DFT results

[r²SCAN] 2H-WS2 (space group P63/mmc), O on S's site next to a vacancy of W: E_bind ((O_S-V_W)⁰ from O_S⁰ + V_W⁰, energy released on pairing) = 0.33 eV, E_bind ((O_S-V_W)⁻ from O_S⁰ + V_W⁻, energy released on pairing) = 0.42 eV, E_bind ((O_S-V_W)²⁻ from O_S⁰ + V_W²⁻, energy released on pairing) = 0.45 eV